Computed values

ωB97M-V//PBE0-D3(BJ) gives the gas-phase reaction TeH(SMe) → Te + MeSH (remark: not checked against measurements; spin-orbit coupling is treated only roughly) a reaction enthalpy ΔH_r at T = 298 K of 111.2 kJ/mol, a Gibbs energy change on reaction at 298 K and 1 bar of 78 kJ/mol, a Gibbs energy change on reaction at 500 K and 1 bar of 55 kJ/mol and a Gibbs energy change on reaction at 700 K and 1 bar of 33 kJ/mol.
r²SCAN+rVV10//PBE0-D3(BJ) predicts that the gas-phase reaction cyclo[CH2CH2CH2CH2CH2CH2CHCH] → cyclo[CH2CH2CH2CH2CHCHCHCH] + H2 (remark: not checked against measurements) has a reaction enthalpy Δ_rH at T = 298 K of 89.4 kJ/mol.
CCSD(T)//PBE0-D3(BJ) gives the gas-phase reaction Si(OEt)4 + H2S → Si(OEt)3(SH) + EtOH (remark: not checked against measurements) a reaction enthalpy ΔH_r at T = 298 K of 61.9 kJ/mol.
ωB97M-V//ωB97X-D3(BJ) predicts that the gas-phase reaction Zr(N(CH3)2)4 + SiH(NH2)3 → ZrH(N(CH3)2)3 + Si(NH2)3(N(CH3)2) (second reactant: a molecular model of a hydride on nitride; surface modeled: silicon nitride) (remark: not checked against measurements) has an enthalpy change of the reaction at 298 K of 18.6 kJ/mol, a reaction free energy ΔG at 100 °C and 1 bar of 24.4 kJ/mol, a reaction free energy ΔG at 200 °C and 1 bar of 24.8 kJ/mol, a reaction free energy ΔG at 300 °C and 1 bar of 25.0 kJ/mol and a reaction free energy ΔG at 400 °C and 1 bar of 25.1 kJ/mol.
PBE0-D3(BJ) predicts that the gas-phase reaction WOBr4 + NH3 → WOBr3(NH2) + HBr (remark: not checked against measurements) has a reaction enthalpy ΔH_r at T = 298 K of 27.0 kJ/mol and a ΔS_rxn at 298 K and 1 bar of 15 J/(mol K).
PBE0-D3(BJ) gives the gas-phase reaction Ge2H6 + HF → GeH3F + GeH4 (remark: not checked against measurements) a reaction enthalpy ΔH_r at T = 298 K of -12.9 kJ/mol and a ΔS_rxn at 298 K and 1 bar of -3 J/(mol K).
r²SCAN-D4//PBE0-D3(BJ) gives the gas-phase reaction LaCl3 + H2O → LaCl2(OH) + HCl (remark: not checked against measurements) a reaction enthalpy ΔH_r at T = 298 K of 42.3 kJ/mol.
PW6B95-D3(BJ)//ωB97X-D3(BJ) predicts that the addition reaction WOCl4 + BCl3 → W(BCl2O)Cl5 in the gas phase (remark: not checked against measurements) has an enthalpy change of the reaction at 298 K of -31.2 kJ/mol.
ωB97M-V//ωB97X-D3(BJ) gives the vapor-phase ligand metathesis of VCl4 with Al(CH3)3 giving V(CH3)Cl3 and Al(CH3)2Cl (remark: not checked against measurements) an enthalpy change of the reaction at 298 K of -57.8 kJ/mol, a reaction free energy ΔG at 100 °C and 1 bar of -64.2 kJ/mol, a reaction free energy ΔG at 200 °C and 1 bar of -66.4 kJ/mol, a reaction free energy ΔG at 300 °C and 1 bar of -68.7 kJ/mol and a reaction free energy ΔG at 400 °C and 1 bar of -71.1 kJ/mol.
CCSD(T)//PBE0-D3(BJ) predicts that the gas-phase reaction MoO2I2 + H2 → MoO2HI + HI (remark: not checked against measurements) has a reaction enthalpy ΔH_r at T = 298 K of 128.3 kJ/mol.
ωB97M(2)//PBE0-D3(BJ) gives the gas-phase reaction Hf(OtBu)4 + HF → HfF(OtBu)3 + tBuOH (remark: not checked against measurements) a reaction enthalpy ΔH_r at T = 298 K of -38.0 kJ/mol.
PW6B95-D3(BJ)//ωB97X-D3(BJ) gives gas-phase silyl group transfer between MoOCl4 and Si2H6 producing MoO(SiH3)Cl3 and SiH3Cl (remark: not checked against measurements) an enthalpy change of the reaction at 298 K of -61.5 kJ/mol.
PW6B95-D3(BJ)//ωB97X-D3(BJ) gives the gas-phase abstraction InF3 + SiH3 → InF2 + SiH3F an enthalpy change of the reaction at 298 K of -208.4 kJ/mol.
optB88-vdW//PBE0-D3(BJ) predicts that the gas-phase reaction RhH(CO)4 → RhH(CO)3 + CO (remark: not checked against measurements) has a reaction enthalpy Δ_rH at T = 298 K of 84.3 kJ/mol.
PW6B95-D3(BJ)//ωB97X-D3(BJ) predicts that the gas-phase oxidative addition RhCp + CH4 → RhH(CH3)Cp (remark: the same calculation in ωB97M-V missed its lab check on transition metals' reaction enthalpies) has an enthalpy change of the reaction at 298 K of -41.0 kJ/mol.
optB88-vdW//PBE0-D3(BJ) gives the gas-phase reaction RuOF3 → RuOF2 + F (remark: not checked against measurements; a ground state's spin is unsure) a reaction enthalpy Δ_rH at T = 298 K of 341.5 kJ/mol.
r²SCAN-D4//ωB97X-D3(BJ) predicts that the homogeneous gas reaction MoOCl3 + SiCl2 → MoO(SiCl3)Cl2 (bond insertion) (remark: the same calculation in ωB97M-V missed its lab check on transition metals' reaction enthalpies) has an enthalpy change of the reaction at 298 K of -178.2 kJ/mol.
optB88-vdW//PBE0-D3(BJ) gives the gas-phase reaction WO2I2 → WO2I + I (remark: not checked against measurements) a reaction enthalpy Δ_rH at T = 298 K of 317.9 kJ/mol.
r²SCAN-D4//ωB97X-D3(BJ) predicts that the gas-phase oxidative addition Rh(CH2CHCH2)(CO)2 + HI → RhH(CH2CHCH2)I(CO)2 (remark: the same calculation in ωB97M-V missed its lab check on transition metals' reaction enthalpies; the path may end in a higher isomer of the product) has an enthalpy change of the reaction at 298 K of -63.9 kJ/mol.
PW6B95-D3(BJ)//ωB97X-D3(BJ) gives the reaction of SiH3N(CH3)2 with HI to form SiH2IN(CH3)2 and H2 in the gas phase an enthalpy change of the reaction at 298 K of -89.3 kJ/mol.
CCSD(T)//ωB97X-D3(BJ) predicts that the oxidative addition reaction Ru(CO)4 + SiH2Cl2 → Ru(SiH2Cl)Cl(CO)4 in the gas phase (remark: the same calculation in ωB97M-V missed its lab check on transition metals' reaction enthalpies) has an enthalpy change of the reaction at 298 K of -97.8 kJ/mol.
ωB97M-V//ωB97X-D3(BJ) predicts that the gas-phase silylation Pt(CH2CHCH2)2 + Si2H6 → Pt(CH2CHCH2)(SiH3) + SiH3CH2CHCH2 (remark: not checked against measurements) has an enthalpy change of the reaction at 298 K of 53.1 kJ/mol, a reaction free energy ΔG at 100 °C and 1 bar of 29.8 kJ/mol, a reaction free energy ΔG at 200 °C and 1 bar of 24.6 kJ/mol, a reaction free energy ΔG at 300 °C and 1 bar of 19.7 kJ/mol and a reaction free energy ΔG at 400 °C and 1 bar of 14.9 kJ/mol.
ωB97M-V//PBE0-D3(BJ) predicts that the gas-phase reaction GeEt4 + H2O → GeEt3(OH) + C2H6 (remark: not checked against measurements) has a reaction enthalpy ΔH_r at T = 298 K of -52.0 kJ/mol, a Gibbs energy change on reaction at 298 K and 1 bar of -60 kJ/mol, a Gibbs energy change on reaction at 500 K and 1 bar of -66 kJ/mol and a Gibbs energy change on reaction at 700 K and 1 bar of -71 kJ/mol.
optB88-vdW//PBE0-D3(BJ) gives the gas-phase reaction Sc(MeCp)3 → Sc(cyclo[C(CH2)CHCHCHCH])(MeCp) + cyclo[C(CH3)CHCH2CHCH] (remark: not checked against measurements) a reaction enthalpy Δ_rH at T = 298 K of 187.8 kJ/mol.